Calculated properties

We ran r2SCAN on HSE06 geometries on a pair made of interstitial hydrogen and interstitial hydrogen in m-HfO2 (charge +1, spin 1/2, about C1 symmetry, nucleus: Hf with 7 O at 2.06 to 2.25 Å, 3.2 Å from the atom with the most spin) (remark: hardly checked against measurements for such a metal; this charge is never the stable one; the orbital term is left out, and may be large; the isotropic part lacks core polarization) and found that its isotropic ¹⁷⁷Hf hyperfine coupling a is -25.3 MHz and its axial ¹⁷⁷Hf hyperfine coupling b (A∥ = a + 2b) is 4.70 MHz.